Relaxed structures from a DFT study of a free-standing 0.68 nm thick (112) film of NbAs (I41md); 6 atomic layers, unlike faces with the top one Nb-terminated, with 3.2 Cl atoms/nm² adsorbed in an ordered layer on the top face

They can include metastable forms, forms that only their symmetry keeps from distorting, and reference structures, such as a clean host or a free molecule. Many lattices were held, and may come from another functional.

A film (6 As, 1 Cl and 6 Nb atoms), relaxed in PBEsol:
13
Lattice="4.9062 0 0 0 6.3826 0 0 0 19.9" pbc="T T F"
As 3.858 2.208 7.443
As 2.529 5.411 7.453
Nb 1.382 1.304 7.984
Nb 0.101 4.497 7.964
As 1.346 3.154 9.732
As 0.111 6.332 9.732
Nb 3.797 2.245 10.12
Nb 2.562 5.447 10.15
As 3.804 4.061 12.038
As 2.63 0.923 12.167
Nb 1.352 3.208 12.27
Nb 0.201 6.304 12.259
Cl 1.221 4.927 14.1

A film (6 As, 1 Cl and 6 Nb atoms), relaxed in r2SCAN:
13
Lattice="4.9062 0 0 0 6.3826 0 0 0 19.9" pbc="T T F"
As 3.74 2.103 7.435
As 2.369 5.288 7.434
Nb 1.239 1.186 7.974
Nb 4.86 4.378 8.007
As 1.229 3.021 9.764
As 0.002 6.229 9.766
Nb 2.459 5.311 10.142
Nb 3.684 2.134 10.167
As 2.455 0.741 12.071
As 3.612 3.991 12.237
Nb 1.135 2.983 12.308
Nb 4.904 6.275 12.323
Cl 0.159 1.596 14.214

A film (6 As, 1 Cl and 6 Nb atoms, net moment 2.9 μB), relaxed in r2SCAN:
13
Lattice="4.9062 0 0 0 6.3826 0 0 0 19.9" pbc="T T F"
As 3.783 2.056 7.418
As 2.319 5.251 7.399
Nb 1.301 1.184 7.997
Nb 4.8 4.371 7.999
As 1.214 3.058 9.779
As 4.905 6.252 9.784
Nb 2.463 5.337 10.135
Nb 3.665 2.156 10.171
As 2.464 0.737 12.105
As 3.617 3.99 12.228
Nb 1.162 2.997 12.305
Nb 0.001 6.253 12.324
Cl 0.153 1.594 14.198
